DFT results

## OH-terminated amorphous HfO2 (6.7 OH nm⁻²), reaction MeSO3H → O3SMe* + H* (by O-H scission; MeSO3H = methanesulfonic acid), supercell area 1.19 nm², p_gas = 10 Pa
transition-state theory on optB88-vdW//r²SCAN+rVV10 results
remark: r2SCAN+rVV10 missed its lab check on sticking probabilities; no saddle was found; one patch of a glass that a learned potential made; the product can fall back, so it assumes a further step that takes 1 s
log10 of the net rate per site in s⁻¹ at 150 °C, ignoring competing reactions: 4.4
log10 of the net rate per site in s⁻¹ at 250 °C, ignoring competing reactions: 4.1
log10 of the net rate per site in s⁻¹ at 350 °C, ignoring competing reactions: 1.4
log10 of the net rate per site in s⁻¹ at 450 °C, ignoring competing reactions: -0.7

## bare Ru(0001), reaction HfCp2Cl2 → C10H9Cl2Hf* + H* (by C-H scission; HfCp2Cl2 = dichlorobis(cyclopentadienyl)hafnium) at a full inhibitor layer of (dimethylamino)trimethylsilane (bound by SiMe3(NMe2) → SiC5H14N* + ½ H2; 1.9 per nm²), 1.57 nm² cell, gas at 10 Pa
transition-state theory on r²SCAN+rVV10 results
remark: not checked against measurements; an unconfirmed saddle; assumes that the H is carried off; the inhibitors move aside, over an unknown barrier; with estimated vibrations
log10 of the net rate per site in s⁻¹ at 150 °C, ignoring competing reactions: 3.9
log10 of the net rate per site in s⁻¹ at 250 °C, ignoring competing reactions: 3.2
log10 of the net rate per site in s⁻¹ at 350 °C, ignoring competing reactions: 2.5

## pristine W(110), reaction HfCl4 → HfCl3* + Cl* at a full inhibitor layer of N,N-dimethylaniline (bound by PhNMe2 → C8H10N* + ½ H2; 2.0 per nm²), supercell area 1.48 nm², p_gas = 10 Pa
transition-state theory on rev-vdW-DF2//r²SCAN+rVV10 results
remark: not checked against measurements; the product can fall back, so it assumes a further step that takes 1 s; with estimated vibrations
log10 of the net rate per site in s⁻¹ at 150 °C, ignoring competing reactions: -6.1
log10 of the net rate per site in s⁻¹ at 250 °C, ignoring competing reactions: -7.6
log10 of the net rate per site in s⁻¹ at 350 °C, ignoring competing reactions: -8.6

## OH-terminated amorphous SiO2 (4.1 OH nm⁻²), reaction O-H* + HfCl4 → O-HfCl3* + HCl at a full inhibitor layer of (3-aminopropyl)triethoxysilane (bound by APTES + H* → SiC7H18NO2* + C2H6O; 1.4 per nm²), supercell area 1.45 nm², p_gas = 10 Pa
transition-state theory on optB88-vdW//r²SCAN+rVV10 results
remark: not checked against measurements; from a constrained structure, not a true saddle; one patch of a glass that a learned potential made; the products lie above the transition state; the slab has a lower form; with estimated vibrations
log10 of the net rate per site in s⁻¹ at 150 °C, ignoring competing reactions: 4.2
log10 of the net rate per site in s⁻¹ at 250 °C, ignoring competing reactions: 4.1
log10 of the net rate per site in s⁻¹ at 350 °C, ignoring competing reactions: 4.0

## pristine Cu(111), reaction HfCpCl3 → HfCl3* + C5H5* (HfCpCl3 = trichloro(cyclopentadienyl)hafnium) at a full inhibitor layer of aniline (bound by aniline → C6H6N* + ½ H2; 5.4 per nm²), less one molecule per cell,, supercell area 1.48 nm², p_gas = 10 Pa
transition-state theory on optB88-vdW//r²SCAN+rVV10 results
remark: not checked against measurements; the product can fall back, so it assumes a further step that takes 1 s; the top may be a constrained point on the way into the layer; with estimated vibrations
log10 of the net rate per site in s⁻¹ at 150 °C, ignoring competing reactions: -33.3
log10 of the net rate per site in s⁻¹ at 250 °C, ignoring competing reactions: -29.5
log10 of the net rate per site in s⁻¹ at 350 °C, ignoring competing reactions: -27.0

## a-Si3N4 with 4.3 NH2/nm² and 4.3 NH/nm², reaction N-H* + MoCp2H2 → N-MoH(C5H5)2* + H2 (MoCp2H2 = bis(cyclopentadienyl)dihydridomolybdenum), supercell area 1.16 nm², p_gas = 10 Pa
transition-state theory on ωB97M-V//r²SCAN+rVV10 results
remark: r2SCAN+rVV10 missed its lab check on sticking probabilities; its edge-sharing tetrahedra may be unusually reactive; one patch of a glass that a learned potential made; the slab has a lower form; with estimated vibrations
log10 of the net rate per site in s⁻¹ at 150 °C, ignoring competing reactions: -25.2
log10 of the net rate per site in s⁻¹ at 250 °C, ignoring competing reactions: -20.7
log10 of the net rate per site in s⁻¹ at 350 °C, ignoring competing reactions: -17.6
log10 of the net rate per site in s⁻¹ at 450 °C, ignoring competing reactions: -15.3

## bare TiN(100), reaction MoCp2H2 → C10H11Mo* + H* (by C-H scission, with the H going to the surface's N; MoCp2H2 = bis(cyclopentadienyl)dihydridomolybdenum), 1.16 nm² cell, gas at 10 Pa
transition-state theory on rev-vdW-DF2//r²SCAN+rVV10 results
remark: this method missed its lab check on sticking probabilities; a higher saddle may lie on the way; crowded by its periodic images; the adsorbed molecule has a nearly broken bond; the product can fall back, so it assumes a further step that takes 1 s; with estimated vibrations
log10 of the net rate per site in s⁻¹ at 150 °C, ignoring competing reactions: -12.4
log10 of the net rate per site in s⁻¹ at 250 °C, ignoring competing reactions: -9.9
log10 of the net rate per site in s⁻¹ at 350 °C, ignoring competing reactions: -8.3
log10 of the net rate per site in s⁻¹ at 450 °C, ignoring competing reactions: -8.3

## OH-terminated amorphous Al2O3 (7.2 OH nm⁻²), reaction [C4H4N]* + MoCl5 → Cl* + [C4H4N]MoCl4 at a full inhibitor layer of pyrrole (bound by pyrrole + OH* → C4H4N* + H2O; 2.7 per nm²), less one molecule per cell,, supercell area 1.11 nm², p_gas = 10 Pa
transition-state theory on optB88-vdW//r²SCAN+rVV10 results
remark: not checked against measurements; from a constrained structure, not a true saddle; in the adsorbed product the ligand only bridges to the surface; one patch of a glass that a learned potential made; the slab has a lower form; with estimated vibrations
log10 of the net rate per site in s⁻¹ at 250 °C, ignoring competing reactions: 1.7
log10 of the net rate per site in s⁻¹ at 400 °C, ignoring competing reactions: 4.0
log10 of the net rate per site in s⁻¹ at 550 °C, ignoring competing reactions: 4.0

## amorphous WO3 slab with a surface OH density of 4.1 per nm², modeling the native oxide on tungsten, reaction O-H* + Ru(acac)2(CO)2 → O-Ru(acac)(CO)2* + Hacac (Ru(acac)2(CO)2 = bis(acetylacetonato)dicarbonylruthenium), supercell area 1.46 nm², p_gas = 10 Pa
transition-state theory on HSE06-D3(BJ)//r²SCAN+rVV10 results
remark: r2SCAN+rVV10 missed its lab check on sticking probabilities; a higher saddle may lie on the way; one patch of a glass that a learned potential made; the saddle covers only part of the step
log10 of the net rate per site in s⁻¹ at 150 °C, ignoring competing reactions: 3.9
log10 of the net rate per site in s⁻¹ at 250 °C, ignoring competing reactions: 2.8
log10 of the net rate per site in s⁻¹ at 350 °C, ignoring competing reactions: 1.9
log10 of the net rate per site in s⁻¹ at 450 °C, ignoring competing reactions: 1.2

## AlN(0001) with 3/4 ML NH2 and 1/4 ML NH3 on the top-layer Al atoms, reaction MoCl5 → MoCl4(NH)* + Cl* (in which its Mo-Cl bond parts, with what it took from the surface in brackets), supercell area 1.00 nm², p_gas = 10 Pa
transition-state theory on r²SCAN+rVV10 results
remark: this method missed its lab check on sticking probabilities; includes a surface proton's move; other bonds change too; the polar slab has an unscreened field; with estimated vibrations
log10 of the net rate per site in s⁻¹ at 150 °C, ignoring competing reactions: -5.1
log10 of the net rate per site in s⁻¹ at 250 °C, ignoring competing reactions: -4.4
log10 of the net rate per site in s⁻¹ at 350 °C, ignoring competing reactions: -4.0
log10 of the net rate per site in s⁻¹ at 450 °C, ignoring competing reactions: -3.7